DFT results

| Crystal | Space group | System | Functional | Remark | Result |
|---|---|---|---|---|---|
| RuIn3 | - | (100) film, about 7 Å thick, with Ga for the outermost In | HSE06 | - | calculated electronic band gap 0.00 eV |
| I1 Na1 Ni1 O6 | P312 | neutral Ni self-interstitial, 27-atom cell | PBEsol | - | total magnetization of the cell 4 μB; largest single-site spin moment (m_max) 0.882 μB |
| O4 Rh1 Sb1 | P2₁/c | - | r2SCAN+rVV10 | - | calculated smallest valence-to-conduction band gap at the same k-point 1.091 eV |
| Br4 I2 Rb2 Te1 | I4/m | - | HSE06 | - | V/N 40.6 Å^3/atom |
| Bf-TiB | - | (100) slab, 9.8 Å film | HSE06 | - | WF 3.83 eV |
| NpPd2Si2 | I4/mmm | - | MS-B86bl | not the ground state | N(E) within ~0.2 eV of E_F 1.077 states/eV per atom; spin polarization around the Fermi energy 35.65 %; largest single-site spin moment (m_max) 3.484 μB |
| MnFe3Ni2 | P4mm | Pt substituting for Ni (next to 6 Fe, 4 Mn and 4 Ni), 12.5% Pt | PBEsol | - | N(E) within ~0.4 eV of E_F 1.191 states/eV per atom; spin polarization around the Fermi energy -33.76 %; total magnetization of the cell 49.69 μB; largest single-site spin moment (m_max) 3.065 μB |
| Y-Sc-Ir-Zn compound YScIrZn | F4̄3m | (110) slab, 9.5 Å film | optB88-vdW | - | N(E) within ~0.2 eV of E_F 0.798 states/eV per atom |
| ordered CaAl₃.₅Ga₀.₅ | C222 | - | HSE06 | doubtful: it includes the strain energy of another functional's geometry | mixing energy relative to CaAl₄ and CaGa₄ in the I4/mmm structure 7.259 meV per atom |
| La-Ag-Zn-Al compound La₄AgZn₂Al | R3̄m | - | PBEsol | - | enthalpy of formation -0.27 eV atom⁻¹ |
| calcium zinc oxide (Ca₅ZnO₆) | C2/m | (010) slab, 14.9 Å film | r2SCAN | - | VBM depth below vacuum 3.47 eV |
| cobalt antimonide (Co₂Sb₃) | R3̄c | - | PET-OMat-S (machine-learned potential) | - | G_VRH 42.91 GPa; polycrystalline Young's modulus (Hill) 112.1 GPa; c11 148.4 GPa; c12 77.09 GPa; c13 72.77 GPa; c33 128.9 GPa |
| Ti3Ru4Al | I4/mmm | (100) surface, 8.6 Å film | r2SCAN+D3(BJ)-ATM | - | N(E) within ~0.2 eV of E_F 0.601 states/eV per atom |
| strontium bismuth oxide (Sr₂Bi₂O₅) | Pnma | - | PBEsol | - | calculated maximum gap around the Fermi energy 2.229 eV; calculated occupied-unoccupied gap 2.229 eV |
| As1 Te3 Y4 | Cmmm | Ni substitutional on As, 1 in 4 | r2SCAN | - | a-axis lattice constant 8.701 Å; unit cell dimension b 12.22 Å; lattice parameter c 4.270 Å; average distance from the impurity site to the 6 nearest atoms 2.683 Å; lattice volume change on a per-atom basis 0.257 % |
| Ge2 N2 O1 | Cmc2₁ | In substitutional on Ge, 1 in 16 | r2SCAN | - | a-axis lattice constant 9.450 Å; unit cell dimension b 5.795 Å; lattice parameter c 5.164 Å; average distance from the impurity site to the 4 nearest atoms 2.067 Å; lattice volume change on a per-atom basis 2.425 % |